Computed values

Task: estimate the r2SCAN on HSE06 geometries result for a Zn–Mg defect pair (Zn_Ga–Mg_Ga) in gallium(III) nitride (GaN) (charge 0, spin 1, about Cs symmetry, nucleus: Ga with 4 N at 1.92 to 1.95 Å, 1.92 Å from the atom with the most spin, mean of 2 alike) (remark: probably depends on the cell's size; the isotropic part lacks core polarization; in a test radical the isotropic part was over 25% off the all-electron value).
Answer: ⁶⁹Ga isotropic hyperfine coupling -49.1 MHz and b(⁶⁹Ga) (axial hf term, A∥ = a + 2b) -0.50 MHz

Q: What does r2SCAN on HSE06 geometries give for a substitutional K impurity at the Ga site in beta-gallium(III) oxide (C2/m, No. 12) (charge -1, spin 1/2, on the Ga site with 6 O at a mean 2.00 Å, about C1 symmetry, nucleus: Ga with 4 O at 1.83 to 1.85 Å, 2.91 Å from the atom with the most spin) (remark: this charge is never the stable one; the isotropic part lacks core polarization; in a test radical the isotropic part was over 25% off the all-electron value)?
A: The ⁶⁹Ga isotropic hyperfine coupling is -18.9 MHz and the b(⁶⁹Ga) (axial hf term, A∥ = a + 2b) is 0.55 MHz.

Task: estimate the DFT-HSE06 result for a Ga–B defect pair (Ga_As–B_Ga) in gallium(III) arsenide (GaAs) (charge -1, spin 1/2, about Cs symmetry, nucleus: Ga with 4 As at 2.46 to 2.47 Å, 6.21 Å from the atom with the most spin, mean of 2 alike) (remark: the isotropic part lacks core polarization).
Answer: ⁶⁹Ga isotropic hyperfine coupling 51.8 MHz and b(⁶⁹Ga) (axial hf term, A∥ = a + 2b) 7.28 MHz